Relaxed structures from a DFT study of an Al vacancy near the interface of SiO2 on the polar faces of Al0.25Ga0.75N

They can include metastable forms and reference structures, such as a clean host or a free molecule. Learned potentials proposed many of the starting structures, and made any amorphous part.

A periodic cell (Al19Ga59H6N75O73Si33, charge +3), relaxed in r2SCAN:
265
Lattice="11.4786 0 0 -0.4415 11.4701 0 0.8757 -0.6175 24.9292" pbc="T T T"
N 2.377 8.835 0.447
N 8.6 7.237 0.484
N 4.653 11.113 0.538
N 5.56 8.151 0.638
N 9.499 4.197 0.685
N 1.922 0.433 0.826
N 7.262 2.005 0.754
N 0.293 6.455 0.773
N 10.812 9.607 0.812
N 7.851 10.406 0.82
N 10.415 1.163 0.884
N 4.112 2.713 0.885
N 1.077 3.394 0.882
N 3.656 5.869 1.181
Ga 10.412 7.774 1.239
Ga 4.176 9.329 1.198
Ga 6.822 0.098 1.297
Ga 3.758 0.819 1.305
Ga 7.273 8.586 1.298
Al 1.112 10.09 1.261
Ga 9.071 2.416 1.387
Ga 11.261 4.722 1.411
Ga 8.406 5.578 1.354
Ga 1.977 7.151 1.416
Al 9.536 10.893 1.433
Al 0.625 1.645 1.458
Ga 5.852 3.012 1.458
Ga 2.784 3.913 1.536
N 4.855 5.975 1.817
N 6.788 0.137 3.246
N 8.036 5.493 3.201
N 4.859 6.184 3.155
N 10.285 7.756 3.201
N 7.177 8.523 3.242
N 4.111 9.261 3.202
N 1.124 10.019 3.18
N 3.744 0.894 3.262
N 0.639 1.661 3.312
N 8.988 2.434 3.312
N 5.912 3.259 3.304
N 11.178 4.72 3.321
N 1.935 7.076 3.343
N 9.469 10.825 3.294
N 2.794 4.01 3.409
Ga 1.963 0.352 3.9
Ga 10.342 1.139 3.948
Al 6.355 4.981 3.895
Ga 0.131 6.525 3.946
Ga 8.531 7.306 3.924
Al 5.446 8.111 3.854
Al 2.39 8.823 3.933
Ga 10.808 9.544 3.884
Ga 7.684 10.329 3.919
Ga 4.594 11.066 3.922
Ga 7.239 1.895 3.958
Ga 4.123 2.668 3.985
Ga 1.005 3.427 4.007
Ga 9.414 4.207 3.962
Al 3.123 5.771 3.991
N 5.414 8.036 5.735
N 1.949 0.371 5.824
N 6.319 5.009 5.757
N 3.229 5.784 5.836
N 8.532 7.276 5.844
N 2.411 8.779 5.829
N 10.787 9.542 5.813
N 10.324 1.143 5.861
N 7.192 1.877 5.869
N 4.13 2.678 5.884
N 0.994 3.468 5.905
N 9.439 4.244 5.872
N 0.183 6.481 5.88
N 7.628 10.344 5.856
N 4.612 11.035 5.866
Al 6.772 0.119 6.496
Ga 3.708 0.86 6.508
Ga 0.621 1.639 6.516
Ga 8.986 2.419 6.484
Ga 5.907 3.218 6.51
Ga 2.782 3.978 6.503
Al 11.184 4.727 6.499
Ga 8.079 5.497 6.534
Ga 5.012 6.274 6.529
Al 1.924 7.027 6.467
Ga 10.311 7.784 6.506
Ga 7.18 8.54 6.51
Al 4.147 9.284 6.47
Ga 1.062 10.068 6.501
Ga 9.44 10.808 6.473
N 1.933 6.987 8.339
N 6.769 0.137 8.375
N 3.682 0.911 8.438
N 0.659 1.597 8.435
N 8.982 2.407 8.382
N 5.874 3.256 8.437
N 2.817 3.942 8.41
N 11.187 4.695 8.361
N 10.286 7.801 8.429
N 4.19 9.255 8.364
N 1.077 10.122 8.442
N 9.45 10.79 8.39
N 8.036 5.468 8.462
N 5.066 6.269 8.492
N 7.138 8.507 8.453
Ga 10.316 1.121 9.01
Al 4.125 2.698 8.969
Ga 9.421 4.188 9.047
Ga 0.127 6.491 8.989
Ga 2.39 8.783 8.954
Ga 7.669 10.31 9.023
Al 1.971 0.394 9.094
Ga 7.215 1.932 9.052
Ga 1.033 3.413 9.075
Ga 3.274 5.713 9.067
Ga 8.522 7.266 9.127
Ga 10.789 9.568 9.126
Ga 4.571 11.067 9.056
Al 6.326 4.975 9.158
Al 5.429 8.034 9.172
N 4.097 2.751 10.791
N 10.309 1.137 10.899
N 9.437 4.121 10.943
N 0.163 6.511 10.9
N 2.37 8.705 10.872
N 7.706 10.309 10.926
N 2.01 0.415 11.026
N 7.26 1.935 10.988
N 0.999 3.329 11.003
N 3.209 5.744 11.033
N 4.54 11.044 11.024
N 6.323 4.95 11.1
N 8.544 7.259 11.052
N 5.35 8.095 11.146
N 10.84 9.602 11.106
Al 1.882 6.977 11.249
Ga 6.802 0.128 11.537
Ga 3.825 1.031 11.567
Al 0.561 1.557 11.593
Al 9.028 2.387 11.584
Ga 5.825 3.102 11.601
Ga 11.202 4.69 11.553
Ga 1.196 10.078 11.632
Ga 9.441 10.851 11.591
Ga 2.757 3.911 11.675
Ga 8.165 5.426 11.684
Ga 7.225 8.555 11.694
Al 3.952 9.358 11.674
Ga 4.984 6.231 11.821
Ga 10.334 7.762 11.778
O 5.052 1.943 13.023
O 2.647 9.781 13.107
O 11.72 0.955 13.199
H 2.811 3.798 13.189
O 6.953 -0.064 13.301
O 9.313 2.134 13.269
O 11.394 5.142 13.288
H 10.526 7.869 13.293
O 8.696 5.253 13.389
O 7.545 8.91 13.454
O 4.997 6.015 13.634
O 9.099 11.034 13.721
Si 10.302 1.084 13.98
Si 7.514 10.403 14.042
Si 10.082 5.228 14.212
O 3.251 7.676 14.548
Si 5.181 2.243 14.643
Si 2.992 9.261 14.665
O 6.364 3.378 14.753
O 4.405 9.999 14.862
Si 4.121 6.347 14.95
O 3.703 2.693 15.119
O 10.132 3.984 15.234
O 2.98 5.217 15.228
O 10.086 6.539 15.196
O 10.614 1.441 15.519
O 5.579 0.981 15.555
O 6.931 10.464 15.558
O 1.13 3.229 15.682
Si 2.667 3.732 15.797
O 1.879 9.517 15.806
Si 5.373 10.88 15.816
O 7.729 5.562 15.889
Si 11.049 2.942 16.028
Si 7.096 4.047 16.053
O 5.005 6.59 16.33
Si 8.92 6.64 16.293
O 8.59 8.232 16.525
O 10.888 9.604 16.624
O 8.1 2.982 16.744
O 5.886 4.26 17.119
Si 0.936 9.328 17.126
Si 9.441 9.356 17.337
O 4.88 10.497 17.298
O 2.971 3.752 17.366
O 10.595 3.052 17.593
Si 5.558 5.756 17.646
O 8.594 10.716 17.627
O 9.436 6.146 17.755
O 1.051 7.859 17.851
Si 9.036 2.938 18.076
O 1.399 10.432 18.24
O 6.885 6.253 18.498
Si 3.109 4.588 18.712
O 4.362 5.617 18.723
O 9.847 8.869 18.84
Si 4.903 10.977 18.83
Si 8.438 0.013 18.943
O 8.857 1.562 18.889
Si 8.391 5.741 18.919
O 4.426 0.847 19.01
O 1.802 5.501 18.969
O 6.855 -0.069 19.145
O 8.527 4.126 19.085
Si 1.357 7.031 19.227
Si 1.639 -0.438 19.735
O 4.429 9.699 19.734
O 1.995 1.138 19.83
O 3.356 3.399 19.781
Si 3.475 1.798 19.924
O 2.553 7.805 19.999
O 11.554 6.871 20.231
Si 9.904 9.796 20.173
O 11.166 10.794 20.222
O 8.876 6.416 20.315
O 8.613 10.749 20.263
Si 3.258 9.091 20.666
O 2.161 10.281 20.816
Si 10.174 7.089 21.012
O 9.978 8.668 21.317
O 4.141 1.739 21.404
O 5.749 -0.405 21.988
O 3.688 8.618 22.196
Si 5.172 1.024 22.355
O 10.176 6.438 22.556
O 6.452 1.958 22.762
O 6.191 8.574 23.037
Ga 7.248 3.488 23.119
O 1.757 7.159 23.24
O 11.707 4.261 23.346
O 10.303 1.95 23.374
O 7.543 6.244 23.412
Ga 6.036 10.3 23.439
O 1.637 0.88 23.458
O 8.888 4.072 23.454
Si 2.784 8.349 23.514
O 10.37 10.385 23.545
O 8.195 -0.538 23.561
O 4.92 6.438 23.607
O 8.788 8.368 23.601
O 4.221 0.636 23.686
Si 9.066 6.797 23.656
O 2.071 9.824 23.676
Ga 11.375 0.592 23.82
Si 10.386 3.48 23.798
Ga 1.507 5.464 23.797
Si 6.321 7.251 23.866
Si 2.792 -0.073 23.986
O 3.17 4.534 23.978
Si 8.907 9.912 23.971
O 5.959 4.104 24.218
Si 4.653 5.026 24.297
H 8.14 1.261 24.663
H 11.618 9.079 24.721
H 4.966 2.119 24.799
H 2.021 2.781 24.79

A periodic cell (Al19Ga59H6N75O73Si33, charge +3), relaxed in r2SCAN:
265
Lattice="11.4786 0 0 -0.4415 11.4701 0 0.8757 -0.6175 24.9292" pbc="T T T"
N 5.351 4.603 0.133
N 4.15 4.897 0.088
N 8.53 7.209 0.503
N 2.31 8.874 0.452
N 4.635 11.045 0.581
N 9.463 4.172 0.684
N 0.208 6.441 0.684
N 5.509 8.131 0.711
N 7.245 1.966 0.812
N 1.109 3.406 0.815
N 10.767 9.589 0.834
N 1.878 0.408 0.851
N 10.398 1.161 0.913
N 7.823 10.375 0.852
N 4.134 2.484 0.968
Ga 10.322 7.764 1.231
Ga 6.801 0.108 1.321
Ga 4.142 9.299 1.276
Al 1.048 10.108 1.297
Ga 3.735 0.707 1.384
Ga 9.035 2.399 1.409
Ga 5.862 3.109 1.45
Ga 2.885 3.845 1.406
Ga 11.253 4.691 1.356
Ga 8.382 5.541 1.384
Ga 1.753 7.284 1.36
Ga 7.231 8.573 1.353
Al 0.619 1.662 1.451
Al 9.506 10.892 1.451
N 8.074 5.47 3.24
N 2.002 7.037 3.236
N 10.308 7.732 3.204
N 1.124 9.993 3.205
N 6.797 0.124 3.282
N 3.741 0.848 3.329
N 0.661 1.665 3.312
N 9.004 2.423 3.341
N 5.94 3.247 3.339
N 2.853 4.024 3.306
N 11.207 4.702 3.282
N 7.206 8.529 3.288
N 4.132 9.259 3.256
N 9.482 10.822 3.318
N 5.044 6.251 3.489
Ga 1.964 0.342 3.916
Ga 10.36 1.144 3.946
Ga 4.159 2.664 3.944
Al 6.333 5.004 3.917
Al 3.313 5.769 3.901
Ga 0.177 6.489 3.907
Ga 8.54 7.283 3.931
Al 5.46 8.011 3.872
Al 2.424 8.801 3.921
Ga 10.807 9.525 3.887
Ga 7.691 10.321 3.933
Ga 7.236 1.898 3.959
Ga 1.075 3.446 3.951
Ga 9.44 4.198 3.955
Ga 4.614 11.04 3.956
N 1.958 0.357 5.846
N 6.37 4.978 5.821
N 3.242 5.771 5.815
N 5.451 8.063 5.806
N 2.429 8.757 5.828
N 10.802 9.53 5.826
N 10.349 1.137 5.874
N 7.216 1.863 5.891
N 4.146 2.673 5.872
N 1.031 3.463 5.874
N 9.478 4.234 5.881
N 0.214 6.473 5.857
N 8.557 7.266 5.865
N 7.656 10.341 5.886
N 4.631 11.033 5.908
Al 1.956 7.004 6.445
Al 6.795 0.112 6.504
Ga 3.726 0.862 6.494
Ga 0.643 1.643 6.497
Ga 9.005 2.412 6.472
Ga 5.927 3.202 6.503
Ga 2.814 3.978 6.468
Al 11.222 4.715 6.471
Ga 8.112 5.482 6.532
Ga 5.04 6.27 6.485
Ga 10.336 7.768 6.488
Ga 7.204 8.538 6.516
Al 4.172 9.279 6.479
Ga 1.08 10.05 6.49
Ga 9.462 10.804 6.471
N 1.954 6.98 8.342
N 6.791 0.128 8.397
N 3.698 0.909 8.443
N 0.676 1.597 8.434
N 9.003 2.402 8.388
N 2.838 3.937 8.401
N 11.214 4.691 8.354
N 10.31 7.792 8.434
N 4.202 9.252 8.386
N 1.093 10.114 8.448
N 9.471 10.785 8.405
N 5.89 3.241 8.45
N 8.065 5.463 8.479
N 5.087 6.263 8.494
N 7.165 8.502 8.48
Ga 10.338 1.12 9.001
Ga 7.234 1.925 9.044
Al 4.144 2.69 8.956
Ga 9.445 4.182 9.03
Ga 3.305 5.707 9.041
Ga 0.153 6.483 8.969
Ga 2.408 8.781 8.951
Ga 7.691 10.305 9.027
Ga 4.585 11.064 9.048
Al 1.987 0.39 9.08
Ga 1.062 3.406 9.05
Al 6.34 4.968 9.137
Ga 8.544 7.259 9.115
Ga 10.811 9.562 9.115
Al 5.446 8.024 9.163
N 4.099 2.755 10.795
N 10.32 1.135 10.901
N 9.463 4.117 10.942
N 0.175 6.517 10.901
N 2.384 8.707 10.879
N 7.721 10.307 10.941
N 2.017 0.417 11.025
N 7.273 1.933 10.992
N 1.005 3.329 11
N 3.224 5.74 11.028
N 4.551 11.043 11.029
N 6.336 4.944 11.098
N 8.555 7.261 11.061
N 10.856 9.603 11.125
Al 1.905 6.98 11.231
N 5.366 8.093 11.158
Ga 6.807 0.127 11.538
Ga 11.221 4.693 11.542
Ga 3.83 1.024 11.561
Al 0.571 1.551 11.594
Al 9.035 2.381 11.587
Ga 5.838 3.098 11.598
Ga 2.772 3.918 11.643
Ga 1.218 10.082 11.643
Ga 9.449 10.852 11.6
Ga 8.161 5.427 11.664
Ga 10.346 7.764 11.748
Ga 7.228 8.561 11.706
Al 3.966 9.359 11.677
Ga 4.996 6.234 11.817
O 5.055 1.942 13.018
O 2.644 9.803 13.115
O 11.725 0.955 13.204
H 2.756 3.809 13.177
O 6.957 -0.058 13.303
O 9.33 2.147 13.273
O 11.391 5.136 13.284
H 10.473 7.86 13.289
O 8.705 5.21 13.37
O 7.548 8.922 13.469
O 4.995 5.999 13.629
O 9.098 11.045 13.741
Si 10.309 1.09 13.988
Si 7.51 10.416 14.064
Si 10.088 5.219 14.215
O 3.249 7.679 14.504
Si 5.175 2.246 14.638
O 6.362 3.377 14.745
Si 2.988 9.262 14.669
Si 4.109 6.351 14.936
O 4.403 9.992 14.876
O 3.693 2.717 15.091
O 2.959 5.226 15.205
O 10.064 6.559 15.157
O 10.144 4.004 15.258
O 10.616 1.455 15.526
O 5.55 0.984 15.557
O 6.913 10.481 15.573
O 1.129 3.235 15.695
Si 2.664 3.746 15.804
O 7.722 5.578 15.839
O 1.885 9.491 15.824
Si 5.35 10.884 15.843
Si 7.087 4.063 16.042
Si 11.053 2.947 16.052
O 4.98 6.602 16.317
Si 8.899 6.661 16.276
O 8.598 8.256 16.506
O 10.902 9.608 16.634
O 8.101 3.009 16.731
O 5.875 4.283 17.098
Si 0.945 9.334 17.157
Si 9.451 9.371 17.344
O 4.846 10.508 17.32
O 2.982 3.779 17.364
O 10.585 3.058 17.607
Si 5.538 5.773 17.639
O 8.61 10.734 17.621
O 9.42 6.151 17.724
O 1.041 7.871 17.895
Si 9.019 2.954 18.08
O 1.413 10.46 18.244
O 6.878 6.282 18.453
Si 3.106 4.591 18.732
O 4.351 5.633 18.72
O 9.84 8.876 18.844
Si 8.439 0.018 18.943
O 8.826 1.575 18.877
Si 8.374 5.763 18.905
Si 4.896 10.972 18.865
O 1.791 5.498 18.987
O 6.862 -0.101 19.134
O 4.441 0.85 19.056
O 8.512 4.15 19.071
Si 1.34 7.024 19.268
Si 1.648 -0.42 19.751
O 3.362 3.4 19.786
O 4.422 9.693 19.768
O 2.03 1.145 19.892
Si 3.514 1.808 19.994
O 2.548 7.786 20.032
Si 9.907 9.809 20.18
O 11.164 10.812 20.201
O 8.85 6.462 20.282
O 11.533 6.855 20.269
O 8.62 10.764 20.261
Si 3.241 9.085 20.694
O 2.14 10.265 20.824
Si 10.137 7.098 21.033
O 9.979 8.684 21.326
O 4.221 1.788 21.449
O 5.811 -0.324 22.036
O 3.643 8.625 22.23
O 5.529 4.447 22.339
Si 5.183 1.069 22.483
O 10.064 6.429 22.558
Ga 7.002 3.706 23.133
O 6.1 8.549 23.129
O 6.318 1.993 23.207
O 1.599 7.256 23.245
O 11.518 4.28 23.292
O 10.213 1.924 23.383
O 2.895 4.616 23.373
Si 4.435 4.963 23.363
O 1.57 0.892 23.502
O 8.752 4.06 23.47
O 7.415 6.218 23.5
Si 2.691 8.381 23.524
Ga 6.001 10.297 23.492
O 8.168 -0.577 23.589
Ga 1.299 5.516 23.648
O 8.718 8.338 23.603
O 10.335 10.361 23.59
O 4.147 0.572 23.691
Si 8.961 6.763 23.683
O 1.968 9.841 23.664
Ga 11.302 0.591 23.85
Si 10.235 3.464 23.787
O 4.718 6.5 23.774
Si 2.719 -0.079 24.015
Si 6.186 7.219 23.961
Si 8.871 9.874 24.005
H 8.113 1.299 24.716
H 1.991 2.749 24.718
H 11.584 9.076 24.743
H 5.076 1.857 24.881

A periodic cell (Al19Ga59H6N75O73Si33, charge +4, net moment 1 μB), relaxed in r2SCAN:
265
Lattice="11.4786 0 0 -0.4415 11.4701 0 0.8757 -0.6175 24.9292" pbc="T T T"
N 5.353 4.598 0.125
N 4.151 4.891 0.079
N 2.311 8.875 0.444
N 8.532 7.209 0.499
N 4.636 11.041 0.578
N 9.463 4.169 0.676
N 0.209 6.439 0.678
N 1.878 0.406 0.842
N 7.248 1.961 0.801
N 1.106 3.403 0.805
N 5.495 8.063 0.755
N 10.768 9.588 0.829
N 7.821 10.367 0.849
N 10.397 1.157 0.906
N 4.132 2.479 0.959
Ga 10.322 7.763 1.22
Ga 6.8 0.103 1.308
Ga 11.252 4.69 1.344
Ga 1.756 7.285 1.342
Ga 7.215 8.566 1.342
Ga 4.156 9.291 1.262
Al 1.05 10.106 1.286
Ga 3.736 0.7 1.37
Al 0.618 1.658 1.438
Ga 9.035 2.395 1.395
Ga 5.862 3.1 1.43
Ga 2.883 3.84 1.386
Ga 8.381 5.539 1.367
Al 9.504 10.888 1.441
N 8.074 5.472 3.229
N 2.002 7.039 3.227
N 10.309 7.733 3.2
N 1.122 9.993 3.199
N 6.797 0.125 3.274
N 3.739 0.85 3.32
N 0.66 1.664 3.302
N 9.004 2.423 3.332
N 5.939 3.245 3.323
N 2.853 4.023 3.29
N 11.209 4.703 3.276
N 7.211 8.532 3.287
N 4.13 9.265 3.252
N 9.485 10.822 3.312
N 5.044 6.255 3.525
Ga 1.964 0.343 3.903
Ga 10.361 1.145 3.934
Ga 7.238 1.895 3.946
Ga 4.157 2.662 3.929
Ga 1.074 3.442 3.936
Ga 9.444 4.195 3.941
Al 6.363 4.976 3.916
Al 3.272 5.76 3.896
Ga 0.173 6.491 3.896
Ga 8.543 7.285 3.923
Al 5.467 8.054 3.865
Al 2.425 8.806 3.908
Ga 10.807 9.526 3.877
Ga 7.694 10.327 3.921
Ga 4.613 11.047 3.944
N 1.958 0.358 5.838
N 6.366 4.979 5.806
N 3.248 5.771 5.798
N 5.449 8.061 5.79
N 2.429 8.76 5.82
N 10.801 9.529 5.827
N 10.35 1.138 5.866
N 7.217 1.866 5.881
N 4.146 2.673 5.859
N 1.033 3.462 5.861
N 9.477 4.231 5.87
N 0.216 6.473 5.858
N 8.558 7.264 5.865
N 7.656 10.344 5.879
N 4.632 11.034 5.9
Al 1.963 7.007 6.428
Al 6.795 0.116 6.493
Ga 3.726 0.862 6.48
Ga 0.644 1.643 6.488
Ga 9.005 2.41 6.463
Ga 5.925 3.198 6.492
Ga 2.814 3.973 6.457
Al 11.221 4.706 6.453
Ga 8.111 5.474 6.515
Ga 5.043 6.271 6.479
Ga 10.335 7.767 6.477
Ga 7.201 8.543 6.496
Al 4.173 9.283 6.463
Ga 1.083 10.053 6.471
Ga 9.46 10.809 6.455
N 11.216 4.679 8.34
N 1.969 6.983 8.328
N 6.794 0.13 8.389
N 3.697 0.905 8.432
N 0.678 1.597 8.431
N 9.006 2.401 8.384
N 5.889 3.237 8.44
N 2.839 3.933 8.388
N 4.206 9.254 8.374
N 1.095 10.116 8.443
N 9.472 10.79 8.401
N 8.059 5.449 8.467
N 5.092 6.264 8.482
N 10.31 7.786 8.456
N 7.159 8.507 8.464
Al 4.142 2.687 8.948
Ga 0.182 6.462 8.902
Ga 2.417 8.786 8.931
Ga 10.34 1.125 8.996
Ga 7.234 1.927 9.035
Ga 1.068 3.402 9.048
Ga 9.445 4.178 9.018
Ga 3.317 5.694 9.027
Ga 7.687 10.308 9.013
Ga 4.587 11.068 9.033
Al 1.991 0.394 9.071
Al 6.332 4.959 9.123
Ga 8.501 7.245 9.057
Al 5.445 8.026 9.149
Ga 10.816 9.586 9.059
N 4.105 2.742 10.781
N 10.332 1.123 10.903
N 9.462 4.128 10.937
N 0.215 6.501 10.869
N 2.398 8.713 10.865
N 7.727 10.3 10.929
N 2.015 0.406 11.021
N 7.284 1.933 10.991
N 1.016 3.334 11.003
N 3.24 5.731 11.01
N 8.536 7.235 11.049
N 4.556 11.043 11.018
N 6.326 4.94 11.085
Al 1.948 6.982 11.187
N 5.38 8.091 11.155
N 10.858 9.569 11.191
Ga 10.332 7.742 11.318
Ga 6.813 0.127 11.521
Ga 11.227 4.679 11.516
Ga 3.836 1.022 11.551
Al 0.583 1.555 11.59
Al 9.05 2.382 11.562
Ga 5.834 3.086 11.583
Ga 8.145 5.383 11.64
Ga 1.248 10.079 11.647
Ga 9.438 10.857 11.602
Ga 2.788 3.907 11.662
Ga 7.227 8.574 11.706
Al 3.987 9.359 11.661
Ga 4.999 6.226 11.811
O 5.053 1.941 13.021
O 2.645 9.79 13.115
O 11.745 0.99 13.215
H 2.81 3.823 13.181
O 11.292 5.306 13.245
O 6.946 -0.097 13.286
O 9.374 2.227 13.262
O 8.595 5.238 13.395
O 7.661 8.923 13.458
O 5.001 6.04 13.633
O 9.101 11.099 13.733
Si 10.323 1.137 13.977
Si 9.988 5.151 14.138
Si 7.529 10.418 14.051
O 3.217 7.676 14.543
Si 5.169 2.234 14.639
Si 2.986 9.266 14.675
O 6.348 3.381 14.756
Si 4.11 6.36 14.941
O 4.404 9.986 14.88
O 3.699 2.695 15.128
O 9.954 6.634 15.125
O 2.974 5.224 15.216
O 10.172 4.092 15.297
H 10.799 7.053 15.352
O 5.582 0.976 15.546
O 10.602 1.509 15.52
O 6.926 10.459 15.559
O 1.132 3.268 15.694
Si 2.683 3.745 15.816
O 7.699 5.592 15.816
O 1.859 9.504 15.812
Si 5.366 10.877 15.838
Si 11.065 2.979 16.067
Si 7.059 4.056 16.052
O 4.988 6.61 16.323
Si 8.741 6.7 16.361
O 8.54 8.292 16.537
O 10.873 9.536 16.588
O 8.118 3.048 16.731
O 5.874 4.295 17.122
Si 0.931 9.34 17.154
O 4.865 10.505 17.316
O 2.983 3.788 17.378
Si 9.435 9.408 17.363
O 10.59 3.095 17.615
O 8.616 10.777 17.619
Si 5.521 5.787 17.653
O 9.408 6.164 17.718
O 1.022 7.859 17.863
Si 9.026 2.976 18.09
O 1.35 10.47 18.239
O 6.892 6.307 18.425
Si 3.101 4.598 18.748
O 4.348 5.645 18.739
O 9.847 8.913 18.848
O 8.833 1.6 18.882
Si 8.37 5.776 18.933
Si 4.893 10.988 18.858
Si 8.432 0.046 18.955
O 4.428 0.86 19.027
O 1.784 5.508 18.981
O 6.856 -0.066 19.125
O 8.515 4.17 19.082
Si 1.334 7.035 19.261
Si 1.633 -0.401 19.757
O 3.36 3.41 19.799
O 4.421 9.709 19.758
O 2.027 1.16 19.877
Si 3.516 1.814 19.989
O 2.543 7.814 19.993
Si 9.903 9.836 20.2
O 11.151 10.848 20.222
O 8.848 6.498 20.283
O 11.522 6.873 20.253
O 8.606 10.778 20.263
Si 3.241 9.097 20.685
O 2.135 10.275 20.807
Si 10.142 7.116 21.048
O 9.983 8.701 21.33
O 4.235 1.776 21.433
O 5.814 -0.335 22.033
O 3.636 8.62 22.21
O 5.529 4.447 22.331
Si 5.191 1.06 22.478
O 10.06 6.433 22.555
Ga 7.001 3.707 23.131
O 6.323 1.99 23.197
O 1.603 7.25 23.233
O 6.088 8.534 23.154
O 11.517 4.283 23.282
O 10.214 1.922 23.374
O 2.895 4.603 23.363
Si 4.434 4.96 23.357
O 1.569 0.886 23.492
O 8.754 4.061 23.461
O 7.41 6.213 23.508
Si 2.696 8.376 23.515
Ga 6.003 10.283 23.49
O 8.168 -0.58 23.584
Ga 1.305 5.51 23.642
O 8.716 8.336 23.595
O 10.333 10.357 23.586
O 4.146 0.574 23.68
Si 8.952 6.761 23.684
O 1.974 9.837 23.651
Ga 11.301 0.587 23.842
Si 10.236 3.462 23.776
O 4.706 6.493 23.781
Si 2.72 -0.082 24.004
Si 6.179 7.21 23.995
Si 8.868 9.871 24.003
H 8.116 1.292 24.705
H 1.986 2.746 24.708
H 11.584 9.076 24.737
H 5.073 1.851 24.872
